Computed values

Calculations on LaSrO₂Br in I4mm, tetragonal with DFT (PBEsol) yield a formation energy of -3.01 eV/atom.